We ran r2SCAN+rVV10 on (cyclopentadienyl)tris(dimethylamido)zirconium adsorbed on a full inhibitor layer of (dimethylamino)trimethylsilane (bound by SiMe3(NMe2) → SiC5H14N* + ½ H2; 2.0 per nm²) on bare W(110) slab (1.48 nm² supercell) (remark: not checked against measurements) and found that its E_ads of the molecule (negative = bound) is -0.77 eV.

We ran transition-state theory on optB88-vdW//r2SCAN+rVV10 on the reaction O-[C3H9Si]* + Hf(NMe2)4 → O-Hf(NMe2)3* + [C3H9Si]NMe2 (Hf(NMe2)4 = tetrakis(dimethylamido)hafnium) at a full inhibitor layer of (dimethylamino)trimethylsilane (bound by SiMe3(NMe2) → SiC3H9* + C2H6N*; 0.8 per nm²) on clean, unfunctionalized surface of amorphous HfO2 (1.19 nm² surface unit cell, gas-phase pressure of 10 Pa) (remark: not checked against measurements; one patch of a glass that a learned potential made; with estimated vibrations) and found that its log₁₀ of the net reaction rate per surface site (s⁻¹) at 150 °C, side reactions ignored is -2.5, its log₁₀ of the net reaction rate per surface site (s⁻¹) at 250 °C, side reactions ignored is -3.4 and its log₁₀ of the net reaction rate per surface site (s⁻¹) at 350 °C, side reactions ignored is -4.2.

When the reaction C6H18NSi2* → CH2* + C5H16NSi2* at a full inhibitor layer of hexamethyldisilazane (bound by SiMe3(NHSiMe3) → Si2C6H18N* + ½ H2; 1.9 per nm²) on bare Ru(0001) slab (1.57 nm² supercell) is calculated with rev-vdW-DF2//r2SCAN+rVV10 (remark: r2SCAN+rVV10 missed its lab check on layers' densities and losses), the reaction barrier is 0.14 eV.

When the reaction [C2H2N3]* + Ru(EtCp)2 → EtCp* + [C2H2N3]Ru(EtCp)* (Ru(EtCp)2 = bis(ethylcyclopentadienyl)ruthenium) at a full inhibitor layer of 1,2,4-triazole (bound by triazole → C2H2N3* + ½ H2; 5.4 per nm²) on bare Cu(111) (1.48 nm² cell, gas at 10 Pa) is calculated with transition-state theory on rev-vdW-DF2//r2SCAN+rVV10 (remark: not checked against measurements; from a constrained structure, not a true saddle; its electronic state is in doubt; with estimated vibrations), the base-10 logarithm of the unimolecular rate constant from the adsorbed state in s⁻¹ at 250 °C is -26.7.

When TiBr4 adsorbed on a full inhibitor layer of butanethiol (bound by BuSH → C4H9S* + ½ H2; 5.6 per nm²) on bare (100) face of TiN (1.78 nm² supercell) is calculated with rev-vdW-DF2//r2SCAN+rVV10 (remark: not checked against measurements; the reference layer relaxed to a lower form), the E_ads of the molecule (negative = bound) is -0.35 eV.

When the reaction Mo(PhEt)(PhEt·H)* + H2 → MoH(PhEt)(PhEt·H)* + H* (with that H on an atom that held the fragment) on methylated amorphous SiO2 (a model of SiOCH), with 2.8 Si-CH3 and 1.4 OH per nm², carrying the product of O-H* + Mo(PhEt)2 → O-Mo(PhEt)(PhEt·H)* (1.45 nm² supercell) is calculated with optB88-vdW//r2SCAN+rVV10 (remark: not checked against measurements; a lower path may exist; one patch of a glass that a learned potential made; the precursor's own reaction is doubtful; the slab may have a lower form), the reaction barrier from the adsorbed state is 1.17 eV and the transition-state energy relative to the separated reactants is 1.07 eV.

When the reaction [C2H3O2]* + MoO2(acac)2 → acac* + [C2H3O2]MoO2(acac)* (MoO2(acac)2 = bis(acetylacetonato)dioxomolybdenum) at a full inhibitor layer of acetic acid (bound by AcOH + OH* → C2H3O2* + H2O; 5.4 per nm²), less one molecule per cell, on amorphous Al2O3 with 7.2 OH per nm² (1.11 nm² cell, gas at 10 Pa) is calculated with transition-state theory on rev-vdW-DF2//r2SCAN+rVV10 (remark: not checked against measurements; from a constrained structure, not a true saddle; one patch of a glass that a learned potential made; the product can fall back, so it assumes a further step that takes 1 s; the reference layer relaxed to a lower form; the slab has a lower form; with estimated vibrations), the log₁₀ of the net reaction rate per surface site (s⁻¹) at 150 °C, side reactions ignored is -27.8, the log₁₀ of the net reaction rate per surface site (s⁻¹) at 250 °C, side reactions ignored is -25.8 and the log₁₀ of the net reaction rate per surface site (s⁻¹) at 350 °C, side reactions ignored is -24.5.

We ran transition-state theory on rev-vdW-DF2//r2SCAN+rVV10 on the reaction MoCl5 → MoCl4* + Cl* at a full inhibitor layer of ethanol (bound by EtOH → C2H5O* + H*; 5.1 per nm²) on clean C54-TiSi2(001) (1.57 nm² surface unit cell, gas-phase pressure of 10 Pa) (remark: not checked against measurements; from a constrained structure, not a true saddle; the adsorbed precursor is ionized, so this holds only at about one per cell; the inhibitors move aside, over an unknown barrier; the product can fall back, so it assumes a further step that takes 1 s; the slab has a lower form; the top may be a constrained point on the way into the layer; with estimated vibrations) and found that its log₁₀ of the net reaction rate per surface site (s⁻¹) at 250 °C, side reactions ignored is 2.1, its log₁₀ of the net reaction rate per surface site (s⁻¹) at 400 °C, side reactions ignored is -1.4 and its log₁₀ of the net reaction rate per surface site (s⁻¹) at 550 °C, side reactions ignored is -3.6.

When the reaction Hf(NEtMe)4 → C12H31HfN4* + H* (by C-H scission; Hf(NEtMe)4 = tetrakis(ethylmethylamido)hafnium) on disordered RuO2 layer on Ru(0001), with 3.8 OH per nm² (a model of ruthenium's native oxide) (1.57 nm² supercell) is calculated with RPBE//r2SCAN+rVV10 (remark: r2SCAN+rVV10 missed its lab check on barriers; a lower, reacted state exists; a structure isn't fully relaxed; includes a change of the surface's moments; includes a rearrangement of the surface; its electronic state is in doubt; one patch of a glass that a learned potential made), the reaction barrier from the adsorbed state is 0.11 eV.

We ran optB88-vdW//r2SCAN+rVV10 on the reaction MoH(C5H5)2* + H2 → MoH2(C5H5)* + CpH on β-Si3N4(0001) with 6.0 OH and 6.0 NH per nm², carrying the product of O-H* + MoCp2H2 → O-MoH(C5H5)2* + H2 (1.50 nm² cell) (remark: not checked against measurements; the gaseous product is hardly bound there; the slab has a lower form) and found that its adsorbed-product state energy with respect to the isolated reactants is 1.93 eV.

When bis(acetylacetonato)dioxomolybdenum adsorbed on bare Pt(111) slab (1.67 nm² supercell) is calculated with transition-state theory on optB88-vdW//r2SCAN+rVV10 (remark: not checked against measurements; its electronic state is in doubt), the Arrhenius activation energy E_a,des for desorption of the intact molecule, T = 250 °C is 1.75 eV, the 150 °C rate constant for desorption as the intact molecule, as log10(k/s⁻¹) is 2.9, the 250 °C rate constant for desorption as the intact molecule, as log10(k/s⁻¹) is 6.9, the 350 °C rate constant for desorption as the intact molecule, as log10(k/s⁻¹) is 9.6 and the 450 °C rate constant for desorption as the intact molecule, as log10(k/s⁻¹) is 11.5.

When the reaction HfCp(NMe2)3 → Hf(C5H5)(NMe2)2* + NMe2* (HfCp(NMe2)3 = (cyclopentadienyl)tris(dimethylamido)hafnium) on Mo(110) with a (2×1) overlayer of 0.5 ML O in threefold hollow sites (1.12 nm² supercell) is calculated with r2SCAN+rVV10 (remark: not checked against measurements), the energy of the adsorbed products relative to the separated reactants, with surface annealing is -2.61 eV.